Calculations on TiCl4 on clean Ag(111) (molecular adsorption, coverage 0.87 nm⁻²) with r2SCAN+rVV10 yield a deformation energy of the surface of 0.02 eV, a deformation energy of the adsorbate of 0.22 eV, an interaction energy of the deformed adsorbate and surface of -1.13 eV, a nonlocal dispersion term of the adsorption energy of -0.48 eV, a zero-point energy change on adsorption of -0.01 eV and a highest harmonic wavenumber of the adsorbate of 474 cm-1.

Calculations on NH2 adsorbed on bare monoclinic WO3(001) (coverage 0.92 per nm², intact) with r2SCAN+rVV10 yield a deformation energy of the surface of 0.23 eV, a deformation energy of the adsorbate of 0.04 eV, an interaction energy of the deformed adsorbate and surface of -1.61 eV, a nonlocal dispersion term of the adsorption energy of -0.18 eV, a zero-point energy change on adsorption of 0.13 eV and a highest harmonic wavenumber of the adsorbate of 3514 cm-1.

With r2SCAN+rVV10, we obtain for Hf(NEtMe)4 adsorbed on bare bixbyite Y2O3(111) (molecular adsorption, coverage 0.52 nm⁻²) a deformation energy of the surface of 0.63 eV, a deformation energy of the adsorbate of 1.77 eV, an interaction energy of the deformed adsorbate and surface of -5.67 eV and a nonlocal dispersion term of the adsorption energy of -1.11 eV.

Calculations on Zr(NEtMe)4 adsorbed on Ge(100)-(2×1), with one OH and one H on each dimer, and every OH on the same side of the row (molecular adsorption, coverage 0.39 nm⁻²) with r2SCAN+rVV10 (remark: at best metastable, as a reacted form is lower in r2SCAN+rVV10) yield a deformation energy of the surface of 0.18 eV, a deformation energy of the adsorbate of 0.63 eV, an interaction energy of the deformed adsorbate and surface of -2.12 eV and a nonlocal dispersion term of the adsorption energy of -0.76 eV.

Calculations on hydroxylated monoclinic HfO2(001) (7.6 bridging OH per nm²) with adsorbed MoCl5 (molecular adsorption, coverage 0.95 nm⁻²) with r2SCAN+rVV10 (remark: at best metastable, as a reacted form is lower in r2SCAN+rVV10) yield a deformation energy of the surface of 2.12 eV, a deformation energy of the adsorbate of 3.14 eV, an interaction energy of the deformed adsorbate and surface of -7.40 eV, a nonlocal dispersion term of the adsorption energy of -0.71 eV, a zero-point energy change on adsorption of 0.04 eV and a highest harmonic wavenumber of the adsorbate of 404 cm-1.

Calculations on SiF4 adsorbed on Si0.5Ge0.5(100), with OH on each dimer's Si and H on its Ge, on alternate sides of the row (coverage 0.82 per nm², intact) with r2SCAN+rVV10 (remark: one random arrangement of the alloy) yield a deformation energy of the surface of 0.02 eV, a deformation energy of the adsorbate of 0.11 eV, an interaction energy of the deformed adsorbate and surface of -0.59 eV, a nonlocal dispersion term of the adsorption energy of -0.22 eV, a zero-point energy change on adsorption of 0.02 eV and a highest harmonic wavenumber of the adsorbate of 1027 cm-1.

With r2SCAN+rVV10, we obtain for Cl2 adsorbed on bare β-Si3N4(0001) (coverage 0.67 per nm², intact) (remark: the surface is metastable, as it has a lower form; at best metastable, as a reacted form is lower in r2SCAN+rVV10) a deformation energy of the surface of 0.33 eV, a deformation energy of the adsorbate of 0.19 eV, an interaction energy of the deformed adsorbate and surface of -1.75 eV, a nonlocal dispersion term of the adsorption energy of -0.21 eV, a zero-point energy change on adsorption of 0.03 eV and a highest harmonic wavenumber of the adsorbate of 410 cm-1.

Calculations on HNMe2 adsorbed on bare diamond(100), with symmetric dimers (2×1) (molecular adsorption, coverage 0.99 nm⁻²) with r2SCAN+rVV10 (remark: electrons probably enter the slab's conduction band, so it's sensitive to the cell and method) yield a deformation energy of the surface of 0.93 eV, a deformation energy of the adsorbate of 0.16 eV, an interaction energy of the deformed adsorbate and surface of -2.17 eV and a nonlocal dispersion term of the adsorption energy of -0.40 eV.

Calculations on Si(OEt)4 adsorbed on bare hexagonal La2O3(0001) (molecular adsorption, coverage 0.83 nm⁻²) with r2SCAN+rVV10 yield a deformation energy of the surface of 0.31 eV, a deformation energy of the adsorbate of 2.61 eV, an interaction energy of the deformed adsorbate and surface of -5.35 eV and a nonlocal dispersion term of the adsorption energy of -0.79 eV.

Calculations on the enol tautomer of acetylacetone adsorbed on bare Au(111) (molecular adsorption, coverage 0.86 nm⁻²) with r2SCAN+rVV10 (remark: the real surface's reconstruction is left out) yield a deformation energy of the surface of 0.01 eV, a deformation energy of the adsorbate of 0.02 eV, an interaction energy of the deformed adsorbate and surface of -0.88 eV and a nonlocal dispersion term of the adsorption energy of -0.54 eV.

Calculations on Ru(EtCp)2 adsorbed on bare NiSi(010), in the setting Pnma, whose b is the shortest axis (molecular adsorption, coverage 0.44 nm⁻²) with r2SCAN+rVV10 (remark: partly dissociated, with a bond stretched by over 18%; the thin slab distorts; the surface is metastable, as it has a lower form) yield a deformation energy of the surface of 0.28 eV, a deformation energy of the adsorbate of 5.68 eV, an interaction energy of the deformed adsorbate and surface of -8.63 eV and a nonlocal dispersion term of the adsorption energy of -1.03 eV.

With r2SCAN+rVV10, we obtain for CO adsorbed on α-cristobalite SiO2(101) with 4.9 NH2 per nm² (molecular adsorption, coverage 0.61 nm⁻²) (remark: the surface is metastable, as it has a lower form; at best metastable, as a reacted form is lower in r2SCAN+rVV10) a deformation energy of the surface of 0.01 eV, a deformation energy of the adsorbate of 0.00 eV, an interaction energy of the deformed adsorbate and surface of -0.21 eV, a nonlocal dispersion term of the adsorption energy of -0.11 eV, a zero-point energy change on adsorption of 0.02 eV and a highest harmonic wavenumber of the adsorbate of 2189 cm-1.

With r2SCAN+rVV10, we obtain for adsorbed GeH4 on rutile TiO2(110) after chlorination to 2.6 terminal plus 2.6 bridging Cl per nm² (molecular adsorption, coverage 0.87 nm⁻²) (remark: at best metastable, as a reacted form is lower in r2SCAN+rVV10) a deformation energy of the surface of 0.04 eV, a deformation energy of the adsorbate of 0.02 eV, an interaction energy of the deformed adsorbate and surface of -0.63 eV, a nonlocal dispersion term of the adsorption energy of -0.27 eV, a zero-point energy change on adsorption of 0.05 eV and a highest harmonic wavenumber of the adsorbate of 2212 cm-1.

With r2SCAN+rVV10, we obtain for ZnEt2 adsorbed on GaN(10-10), with one F on each top Ga and one H on each top N (molecular adsorption, coverage 1.01 nm⁻²) a deformation energy of the surface of 0.03 eV, a deformation energy of the adsorbate of 0.06 eV, an interaction energy of the deformed adsorbate and surface of -0.97 eV and a nonlocal dispersion term of the adsorption energy of -0.44 eV.